First-principles data

When InB4N4P in R3m is calculated with GGA-PBEsol, the lowest zone-centre optic mode frequency (negative when imaginary) is 45.80 cm-1. We ran PET-MAD-S 1.6 (machine-learned potential) on TaWGeSi3 in No. 99 (-1.6% biaxial strain parallel to (100)) and found that its volume per atom is 13.9 Å³/atom. When CaRu2P2 in I4/mmm is calculated with BEEF-vdW (remark: without LO-TO splitting), the top zone-centre optical mode is 362 cm-1. We ran GGA-PBEsol on WPt2In in No. 123 and found that its volume per atom is 16.2 Å³/atom. When Nb2WSi6 in No. 21 is calculated with r2SCAN meta-GGA, the total EPC strength λ is 0.311 and the electron mean free path at room temperature is 7.736 nm. When Ca4H6BrCl in C2/m is calculated with GGA-PBEsol, the volume per atom is 14.0 Å³/atom. We ran DFT-LDA on YScCTe in No. 187 and found that its computed VBM–CBM gap is 0.00 eV. When In2Ga3AlSb6 in No. 156 is calculated with r2SCAN meta-GGA, the ΔHf is -0.21 eV atom⁻¹. When ordered In0.5Ga0.25Al0.25P in No. 25 is calculated with GW (G₀W₀@HSE06), the computed VBM–CBM gap is 2.25 eV. Experiment gives In0.5Ga0.25Al0.25P (alloy, F-43m) a band gap of 2.25 eV (disordered alloy, at direct-indirect crossover composition). We ran AM05 on bismuth antimonate in No. 36 and found that its electron effective mass m* is 1.39 mₑ. We ran r²SCAN+SOC on Sc4Sb3Se in Pm-3m and found that its ΔHf is -1.31 eV atom⁻¹. When Sr4CoCuAg2N2 in I4/mmm is calculated with r2SCAN meta-GGA, the a-axis length is 7.659 Å, the volumetric mass density is 5.520 g/cm3 and the mean nearest-neighbour distance is 2.464 Å.